First-principles data

At the DD-PBE0 on HSE06 geometries level, interstitial Fe in α-quartz silica [P3221] (charge +2, spin 2, about C1 symmetry, nucleus: O with 2 Si at 1.64 to 1.68 Å and 1 Fe at 2.31 Å, 2.31 Å from the atom with the most spin) (remark: the sign means little, as η is near 1) shows a quadrupole coupling eQVzz/h of ¹⁷O of 4.78 MHz.
At the r2SCAN on HSE06 geometries level, interstitial Fe in m-hafnia (charge -1, spin 1/2, about C1 symmetry, nucleus: O with 3 Hf at 2.05 to 2.15 Å, 2.77 Å from the atom with the most spin) shows a quadrupole coupling eQVzz/h of ¹⁷O of 0.93 MHz and a net spin on the atom (in its Voronoi cell) of 0.024 electrons.